At the harmonic transition-state theory on RPBE//rev-vdW-DF2 level, the reaction Al(CH3)3* → Al(CH3)2* + CH3* on Al-terminated RuAl(100) precovered with 6.5 CH3 per nm² (1.07 nm² cell) (remark: the layer rearranges into a higher form than its reference, and a lower one may exist; only an estimate, as no saddle converged; may be too fast, as any rise to the separated fragments isn't counted) shows a decadic logarithm of the reactive sticking coefficient at 300 °C in the absence of blocking by the layer of -31.2. At the HSE06-D3(BJ)//r2SCAN+rVV10 with a ωB97M-V cluster correction level, the etch step (*O)3SiCl + HF(g) + H2O(g) → (*O)2SiClF + *OH + H2O(g) (HF breaking the Si-O back bond, with H2O as the proton's relay) on α-cristobalite SiO2(101) with 4.9 single silanols per nm² (1.63 nm² cell) (remark: not checked against measurements) shows a co-adsorption energy of the two reactant molecules (negative if bound) of -1.26 eV, a net energy change from isolated reactants to isolated products of 0.28 eV and a reaction energy from separated reactants to adsorbed products of -0.18 eV. At the DFT (PBEsol) level, wz-Al$_{0.67}$Sc$_{0.33}$N with a cation-site La concentration of 16.7% ((0001) film at -1% biaxial strain, one quasi-random Al24Sc16La8N48 cell) (remark: not checked against measurements) shows a lattice constant a of 3.385 Å and a lattice parameter c of 5.193 Å. According to rev-vdW-DF2, the reaction 5 Zn(C2H5)2(g) + MoF5(g) → Mo(s) + 5 Zn(C2H5)F(g) + 5 C2H4(g) + 5/2 H2(g) (remark: this method missed its lab check, putting depositions too far uphill) has a reaction energy (electronic) of 2.49 eV, a reaction free energy ΔG(T = 200 °C, p$_{i}$ = 1 bar for each gas) of -2.32 eV, a reaction free energy ΔG(T = 300 °C, p$_{i}$ = 1 bar for each gas) of -3.18 eV and a reaction free energy ΔG(T = 400 °C, p$_{i}$ = 1 bar for each gas) of -4.02 eV. At the LAK level, CaPd2P2 in I4/mmm (r2SCAN structure) shows a ballistic-limit conductance per cross-sectional area, current crossing the (001) plane of 0.655 ×10¹⁵ S/m², a ballistic-limit conductance per cross-sectional area, current crossing the (100) plane of 0.488 ×10¹⁵ S/m², a ballistic-limit conductance per cross-sectional area, current crossing the (110) plane of 0.500 ×10¹⁵ S/m², a ballistic-limit conductance per cross-sectional area, current crossing the (101) plane of 0.534 ×10¹⁵ S/m² and a ballistic-limit conductance per cross-sectional area, current crossing the (111) plane of 0.515 ×10¹⁵ S/m². According to a mean-field microkinetic model on RPBE//rev-vdW-DF2 (worse than guessing on published processes), thermal atomic layer deposition of rhodium on Rh(111) from RhCp(cod) followed by O$_{2}$ and then H$_{2}$ (doses: 10 Pa for 2 s then 100 Pa for 10 s then 100 Pa for 10 s, with 5 s purges, cod: 1,5-cyclooctadiene) (remark: this model missed its lab check; the model has no sink for the precursor's carbon, so any that stays limits growth; etching; that may be false, as this functional puts deposition too far uphill; the outcome rests on a by-product's vapour pressure, which is very unsure; etching may be this functional's error) has a net growth per cycle of rhodium at a deposition temperature of 400 °C of -1.5 atoms/nm². At the unimolecular rate theory on ωB97M(2)//PBE0-D3(BJ) level, gaseous Sc(Me-amd)3 (10 Pa in 100 Pa of N2, Me-amd: N,N'-dimethylacetamidinate) (remark: the same calculation in ωB97M-V missed its lab check on main-group rates) shows an upper bound on the total one-step unimolecular decomposition rate constant, as log10(k/s⁻¹), at 100 °C of -21.1, an upper bound on the total one-step unimolecular decomposition rate constant, as log10(k/s⁻¹), at 200 °C of -12.8, an upper bound on the total one-step unimolecular decomposition rate constant, as log10(k/s⁻¹), at 300 °C of -7.3, an upper bound on the total one-step unimolecular decomposition rate constant, as log10(k/s⁻¹), at 400 °C of -3.5 and a temperature where the upper bound to the summed rate of one-step unimolecular decomposition pathways equals 0.01 s⁻¹ of 455 °C. According to RPBE, Ta self-diffusion along the Σ5 (310)[001] symmetric tilt grain boundary in bcc Ta (remark: the same calculation in r2SCAN missed its lab check) has a Ta vacancy formation energy of 1.01 eV and a Ta self-interstitial atom formation energy of 0.91 eV.